Within PET-OMat-S (machine-learned potential), MgCo₆Ge₃Si₃ (space group #187) (-2.4% biaxial strain in the (0001) plane) is found to have a volume of 12.1 Å³ per atom.
ordered In₀.₈Al₀.₂P₀.₄Sb₀.₆ (space group #160) (+0.75% biaxial strain in the (0001) plane) was studied in MACE-MPA-0 (machine-learned potential), where its volume equals 30.9 Å³ per atom.